Calculated properties

Q: What does LAK on r2SCAN geometries give for an In atom (bonded to 6 O; 3.98 Å from the defect) at interstitial H (charge -1; as H on metal; nearest metals Zn at 1.8 Å, In at 2.0 Å, In at 2.1 Å, Zn at 3.2 Å and In at 3.3 Å) in amorphous In-Ga-Zn-O (In:Ga:Zn = 10:1:1) (remark: such values missed their lab check, which had only other elements; a learned potential made the glass; usually not the lowest form at this charge)?
A: The quadrupole coupling C_Q of ¹¹⁵In is 143 MHz.